Calculated properties

* Pt$_2$S$_2$Se$_4$Ti, free-standing 2D crystal: PET-OMat-S (machine-learned potential) formation energy -0.61 eV/atom
* AlGa2N3 in P-3m1: PBE volume 9.3 Å³/atom
* Cd$_2$SeTe$_2$Zn(010) in No. 44, 6.5 Å film: PBE0@PBE electron affinity 3.27 eV
* GaInSTe(100) in No. 31, 8.2 Å film: LDA electron affinity 5.12 eV
* CsI3 in Pnma, (001) surface, 15.7 Å film: MACE-MPA-0 (machine-learned potential) surface energy 0.07 J/m2
* Mg$_4$O$_7$Zn$_3$ in No. 12, N on the O site (site 4 of 4), 1 in 21: r2SCAN net spin moment of the cell 1 μB, largest spin moment on one atom 0.388 μB
* CoRuSi$_2$(100) in No. 4, 13.8 Å film: LDA magnetic moment 0.06 μB/atom
* Ag3HgLi12 in Pm-3m: PW91 volume 16.5 Å³/atom
* Mo$_2$W(001) in No. 63, 4.4 Å film: EAM (force field) surface energy 2.30 J/m2
* S$_4$TaW in No. 187, vanadium on the Ta site, 1 in 4: PBE+D3(BJ) lattice constant a 3.209 Å, lattice constant c 11.99 Å, mean distance from the doped site to its 6 nearest neighbours 2.382 Å, change in volume per atom -1.454 %
* CHf$_2$N in No. 166, W on the Hf site, 1 in 14: PBEsol density of states within about 0.4 eV of the Fermi level 0.215 states/eV per atom
* CdMnZnTe3 in Imm2, (010) surface, 8.8 Å film: LDA ionization potential 4.93 eV
* C$_2$NTi$_2$V(110) in No. 107, 4.2 Å film: revPBE (remark: doubtful: it includes the strain energy of another functional's geometry) surface energy 1.37 J/m2
* ordered Mg$_{0.5}$Hg$_{0.5}$Se in No. 156, Sb on the Se site (next to 1 Hg and 3 Mg), 5.56% Sb: r2SCAN net spin moment of the cell 1 μB, largest spin moment on one atom 0.221 μB
* SnSe$_2$ (tin(IV) selenide), free-standing 2D crystal, under +1.5% of biaxial strain in its plane: HSE06 electron affinity 5.11 eV
* CLaLi$_3$Se in No. 8, As on the Se site, 1 in 4: vdW-DF-cx (remark: doubtful) net spin moment of the cell 0.142 μB, largest spin moment on one atom 0.062 μB